1. gallium aluminum oxide (GaAl₃O₆) (R3̄), Si_Al, 6c position, (x, y, z) = (0, 0, 0.32): DD-RSH-CAM transition level (1+/1-) above Ev 7.68 eV, transition level (1+/1-) below Ec 1.04 eV
2. Na₂S₂O₃ (P2₁/c), Hᵢ: r2SCAN with HSE06 band edges unpaired electron number in the q = +1 state 0.00, unpaired electron number in the q = 0 state 1, unpaired electron number in the q = -1 state 0.00